Simulation summary

[transition-state theory on RPBE with r2SCAN+rVV10's prefactor] single Au adatom at a close-packed step on vicinal Pt(100) (remark: the same calculation in r2SCAN+rVV10 missed its lab check on barriers): rate per path of hopping along the step's foot (25 °C) = 6.6e+06 s⁻¹, rate per path of hopping along the step's foot (100 °C) = 8.8e+07 s⁻¹, rate per path of hopping along the step's foot (250 °C) = 1.7e+09 s⁻¹, rate per path of hopping along the step's foot (400 °C) = 8.7e+09 s⁻¹
[transition-state theory on r2SCAN+rVV10] single Ti adatom at a close-packed step on vicinal Ag(100) (remark: this method missed its lab check on barriers; the adatom is metastable, as it's lower once it enters or rearranges the surface): rate per path of hopping along the step's foot (25 °C) = 1.7e+07 s⁻¹, rate per path of hopping along the step's foot (100 °C) = 2e+08 s⁻¹, rate per path of hopping along the step's foot (250 °C) = 3.1e+09 s⁻¹, rate per path of hopping along the step's foot (400 °C) = 1.5e+10 s⁻¹
[transition-state theory on RPBE with PBEsol's prefactor] single Mg adatom at a close-packed step on vicinal Ta(110) (remark: the same calculation in r2SCAN+rVV10 missed its lab check on barriers; only a scale, as the barrier is under 3 kT): rate per path of hopping along the step's foot (400 °C) = 2.3e+11 s⁻¹
[transition-state theory on PBEsol with r2SCAN+rVV10's prefactor] isolated Pd(ads) at step B (triangular microfacet) of Al(111) (remark: the same calculation in r2SCAN+rVV10 missed its lab check on barriers; the adatom is metastable, as it's lower once it enters or rearranges the surface): rate per path of hopping along the step's foot (25 °C) = 210 s⁻¹, rate per path of hopping along the step's foot (100 °C) = 22000 s⁻¹, rate per path of hopping along the step's foot (250 °C) = 4.4e+06 s⁻¹, rate per path of hopping along the step's foot (400 °C) = 8.3e+07 s⁻¹